Simulation summary

## baddeleyite (zirconium(IV) oxide), F-Cl pair (Fᵢ–Cl_O), charge +1, spin 1/2, on the O site with 3 Zr at a mean 2.09 Å, about C1 symmetry, nucleus: Zr with 7 O at 2.04 to 2.36 Å and 1 Cl at 2.92 Å, 2.18 Å from the atom with the most spin
DD-PBE0 on HSE06 geometries results
remark: this charge is never the stable one; the isotropic part lacks core polarization
⁹¹Zr dipolar hyperfine term T (A∥ = a_iso + 2T): 0.46 MHz